First-principles data

| Formula | Space group | Case | Functional | Calculated band gap [eV] | measured |
|---|---|---|---|---|---|
| InGa4AlP6 | R3 | +2% biaxial strain in the (0001) plane, other dimensions held | HSE06@PBE | 1.8 | - |
| AlInSc5N7 | Cm, monoclinic | -2.4% biaxial strain parallel to (001) | revTPSS | 0.6 | - |
| VY2PO8 | I-4m2, tetragonal | -3% biaxial strain parallel to (001) | B3LYP | 4.9 | - |
| NbTaVC3 | P-3m1, trigonal | P-3m1 chemical order, 33% hetero-pairs | r²SCAN | 0.0 | - |
| Al2B2N3As | P3m1, trigonal | - | PBE+D3(BJ) | 0.0 | - |
| titanium trisulphide (TiS3) | P21/m, monoclinic | -1.5% biaxial strain parallel to (001) | PBE+D3(BJ) | 0.0 | unstrained TiS3 (P21/m): band gap 1.3 eV |
| ZnCaO2 | P3m1, trigonal | -4.5% biaxial strain in (11-20), no Poisson relaxation | HSE06 | 3.5 | - |
| B2NP | P3m1, trigonal | +2% biaxial strain parallel to (11-20) | r²SCAN | 0.5 | - |
| Sb2Te3 | - | sheet | PBEsol | 0.7 | - |
| Ru3Ni2 | Immm | - | WC | 0.0 | - |
| Sn3SSe2 | Immm | on the lattice of Ge3SSe2 | HSE06 | 0.0 | - |
| KCsF2 | P4/mmm, tetragonal | - | HSE06@PBE | 7.1 | - |
| NaKF2 | R-3m, rhombohedral | - | PBEsol | 6.1 | - |
| PbSnBa2O6 | Fm-3m, cubic | -1% biaxial strain parallel to (001) | PW91 | 0.0 | - |
| ZrHfN2 | P4/mmm, tetragonal | - | BLYP | 0.0 | - |
| HgCdSSe | P3m1, trigonal | -1% biaxial strain parallel to (0001) | B3LYP | 1.0 | - |